MnCr₄Ir₄ [Imm2] was studied in DFT-PBEsol (remark: not the ground state), where its formation energy equals -0.07 eV per atom.
Within DFT-r2SCAN, W2Ru7Co [P3m1] (+2.25% shear strain between [1-100] and [0001]) (remark: doubtful) is found to have an energy relative to the unstrained cell of 2.904 meV/atom and a shear stress of 2.981 GPa.